Calculated properties

crystal; space group; system; method; result
Mn3Cu4Ge2; P-62m; As substituting for Ge, 1 in 6; PBEsol; "unit-cell parameter a 6.912 Å; unit-cell parameter c 2.722 Å; mean dopant-site bond length (CN = 11) 2.584 Å; change in average atomic volume 0.638 %"
Zn9Cu2Ca; P6/mmm, no. 191; Al_{Zn} (8-fold site), 1-in-27 replacement; r2SCAN; "unit-cell parameter a 8.246 Å; unit-cell parameter c 3.151 Å; mean dopant-site bond length (CN = 8) 2.708 Å; change in average atomic volume 0.448 %"